Calculated properties

Calculations on rhombohedral yttrium borate [R-3c] with DFT (r2SCAN) yield a mh* (harmonic average over directions) of 1.710 m_0 and a median optical transition energy of 11.12 eV. Calculations on CsTlNaYCl6 [F-43m] with DFT (PBEsol) (remark: doubtful) yield a mh* (harmonic average over directions) of 1.760 m_0. With r2SCAN+D3(BJ), we obtain for monoclinic C7H6N2 [P2_1] (at 1 GPa) (remark: doubtful) a mh* (harmonic average over directions) of 5.451 m_0. With DFT (PBEsol), we obtain for monoclinic Sr2LuNbO6 [C2/m] (on the lattice of Sr2LaNbO6) (remark: doubtful) a mh* (harmonic average over directions) of 2.031 m_0. Calculations on monoclinic AlBNP [C2/m] (at 5 GPa) with rev-vdW-DF2 yield a mh* (harmonic average over directions) of 0.616 m_0. Calculations on SrZrO3 [Cmcm] (at 2.5 GPa) with DFT (PBEsol) (remark: doubtful) yield a mh* (harmonic average over directions) of 1.798 m_0. With rVV10, we obtain for C6N6O3 [P21] (at 2 GPa) (remark: doubtful) a mh* (harmonic average over directions) of 3.938 m_0. With r2SCAN+D3(BJ), we obtain for monoclinic As4Se2S3 [C2/c] (-1.2% uniaxial strain along [100]) (remark: doubtful) a mh* (harmonic average over directions) of 0.462 m_0.